{"formula": "the reaction SiH3CH3* → CH3* + SiH3* on Si-terminated PtSi(011) (axes b < a < c) precovered with 6.3 Cl per nm²", "case": "1.58 nm² cell", "xc": "harmonic transition-state theory on RPBE//rev-vdW-DF2", "remark": "only an estimate, as no saddle converged", "log10 of the reaction probability per collision from the gas (300 °C, if the layer doesn't block it)": -33.0}
{"formula": "one Ru atom filling a single Si vacancy 5.0 Å beneath the Ni/Si-terminated (010) facet of NiSi", "case": "lattice parameters b < a < c", "xc": "BEEF-vdW on rescaled rev-vdW-DF2 geometries", "remark": "the same calculation in rev-vdW-DF2 missed its lab check on pure metals", "substitution energy (Ru taken from solid Ru, Si returned to solid Si) [eV]": 2.51}
{"formula": "As dangling bond backed by one each of As, Ga and In, with an OH group added, near the interface of Al2O3 on As-terminated In0.5Ga0.5As(001)", "case": "bottom As-terminated (001) In0.5Ga0.5As/Al2O3 interface #2, site 1.3 Å into In0.5Ga0.5As", "xc": "HSE06 hybrid DFT", "remark": "one site in one model; a metastable level; a lower structure may be missing; the passivant also bonds to other atoms; the passivant doesn't stay bonded at the defect; the defect moves or rebonds away from this site; its depth differs with its charge; this method missed its lab check", "transition level above valence band of In0.5Ga0.5As (0/-1) [eV]": 0.47}
{"formula": "a shorted capacitor of wurtzite Zn0.67Mg0.33O (0001) between Ti-ended TiC(111) electrodes", "case": "8 cation planes thick, ordered alloy with zigzag chains of the rarer cation, rock-salt TiC strained to fit the film, single domain", "xc": "r2SCAN+rVV10", "remark": "not checked against measurements; the electrode is strained by up to 6.1%; an interface reacted; carriers spilled into the film in r2SCAN+rVV10, so barriers and fields reflect a pinned band edge, not the interface", "out-of-plane zero-field polarization of the structure in the film's middle (counted from the layered hexagonal structure) [μC/cm²]": 85.8, "electric displacement field in the film's middle [μC/cm²]": 88.3}
{"formula": "amorphous Ga-Zn oxide (Ga:Zn = 1:5)", "case": "Zn atom (with a share of the trapped electrons; neighbours O at 1.94, 2.05 and 2.06 Å; nearest metal Zn at 2.52 Å; 2.62 Å from the defect) at interstitial H (charge -1; as a hydroxyl; nearest metals Ga at 2.2 Å, Ga at 2.5 Å, Zn at 2.6 Å, Zn at 2.6 Å and Zn at 2.9 Å)", "xc": "LAK ΔSCF on r2SCAN geometries", "remark": "not checked against measurements; a learned potential made the glass; it may ionize in a larger cell; metals trap two of the electrons, and in HSE06 such forms are almost never as stable as charge +1; without the cell's charged background, about 0.2 eV higher per unit of positive charge", "core-level Zn 2p binding-energy shift (relative to its element's mean in the defect-free film) [eV]": -0.18}
{"formula": "C", "sg": "Fd-3m", "case": "Ag on C's site, charge 0, spin 3/2, about Td symmetry, nucleus: C with 4 C at 1.52 to 1.55 Å, 3.93 Å from the atom with the most spin, mean of 12 alike", "xc": "DD-PBE0 on HSE06 geometries", "isotropic ¹³C hyperfine coupling a [MHz]": 11.4, "axial ¹³C hyperfine coupling b (A∥ = a + 2b) [MHz]": 1.47, "net spin on the atom (in its Voronoi cell) [electrons]": 0.033}
{"formula": "amorphous indium-zinc oxide (1:1 In:Zn)", "case": "O atom (bonded to 1 In and 3 Zn; 3.33 Å from the defect) at interstitial H (charge -1; as a hydroxyl; nearest metals Zn at 2.4 Å, Zn at 2.5 Å, Zn at 2.6 Å, Zn at 2.8 Å and In at 3.3 Å)", "xc": "HSE06 on r2SCAN geometries", "remark": "such values missed their lab check; a learned potential made the glass; it may ionize in a larger cell; metals trap two of the electrons, and in HSE06 such forms are almost never as stable as charge +1", "quadrupole coupling C_Q of ¹⁷O [MHz]": 3.16}
{"formula": "interstitial H near SiO2 on polar Al0.25Ga0.75N faces", "case": "0.0 Å into the amorphous SiO2 from interface 2, the N face, (000-1), of Al0.25Ga0.75N against SiO2, bonded to 1 O at charge +1, bonded to 1 N at charge -1", "xc": "HSE06 hybrid DFT", "remark": "one site in one model; a metastable level; the H stays a proton, with its electrons on the stack's own atoms; this method missed its lab check; includes rebonding", "vertical level above valence band of Al0.25Ga0.75N (charge -1 to 0) [eV]": 1.86, "relaxation energy after the vertical transition (charge -1 to 0) [eV]": 1.16, "mass-weighted displacement ΔQ between the charge states (0/-1) [amu^½ Å]": 7.7}